Calculated properties

Ni3Tl2SeS (R3m) / GGA-PBEsol / formation energy -0.3 eV per atom